{"formula": "C₃H₅AuFN", "sg": "P2₁/m", "xc": "r2SCAN+D4+SOC", "mean atomic volume [A^3/atom]": 10.4}
{"formula": "Al₅As₄Sb", "sg": "Imm2", "case": "+2.4% biaxial strain parallel to (001)", "xc": "PBEsol", "mean atomic volume [A^3/atom]": 24.6}